Simulation summary

With r2SCAN, we obtain for ordered Hf0.5Ti0.5PdCuIn (space group #115) a lightness in the CIE L*a*b* color space of 72, a CIE 1976 a* coordinate of -1, a b* value of 6 and a C* value in CIELAB color space of 6.
Calculations on Zr3RhIrAuZn3 (space group P-6) with r2SCAN yield a lightness in the CIE L*a*b* color space of 80, a CIE 1976 a* coordinate of -3, a b* value of 2 and a C* value in CIELAB color space of 4.
With r2SCAN, we obtain for VW2Mo2 (space group #166) a lightness in the CIE L*a*b* color space of 80, a CIE 1976 a* coordinate of 2, a b* value of 1 and a C* value in CIELAB color space of 2.
Calculations on Sr2Ir3CuGa4 (space group #115) with r2SCAN yield a lightness in the CIE L*a*b* color space of 80, a CIE 1976 a* coordinate of 1, a b* value of 1 and a C* value in CIELAB color space of 2.
Calculations on CaIrZn3 (space group #129) with r2SCAN yield a lightness in the CIE L*a*b* color space of 82, a CIE 1976 a* coordinate of -4, a b* value of 11 and a C* value in CIELAB color space of 12.
With r2SCAN+rVV10, we obtain for Ba4Bi5As2 (space group P2/m) a lightness in the CIE L*a*b* color space of 75, a CIE 1976 a* coordinate of 0.00, a b* value of 7 and a C* value in CIELAB color space of 7.
With r2SCAN, we obtain for Sc4GeAsS2 (space group #10) a lightness in the CIE L*a*b* color space of 69, a CIE 1976 a* coordinate of -1, a b* value of 4 and a C* value in CIELAB color space of 4.
With r2SCAN, we obtain for Sc4Co3Cu (space group #123) a lightness in the CIE L*a*b* color space of 72, a CIE 1976 a* coordinate of 1, a b* value of -3 and a C* value in CIELAB color space of 3.